Simulation summary

Compound; Symmetry; System; Theory; Remark; Result
AgTlI4; I-4, no. 82; at 3 GPa; r2SCAN; without LO-TO splitting; top zone-centre optical mode 152 1/cm
Ta5Co; P4/mmm, no. 123; -; r2SCAN; -; volume 16.7 Å3/atom
RhSn2; Fm-3m; +2% biaxial strain in the (001) plane, other dimensions held; r2SCAN+rVV10; -; "density of states within about 0.2 eV of the Fermi energy 0.380 states/eV per atom; mean carrier speed at the Fermi energy 8.581 10⁵ m/s; elastic strain energy 12.68 meV per atom; average in-plane stress (σ_xx + σ_yy)/2 (tensile > 0) 4.710 GPa"
ZnGaAlSO3; P1, no. 1; -; PBEsol; -; "average high-frequency dielectric constant 4.107; mean long-wavelength refractive index 2.027"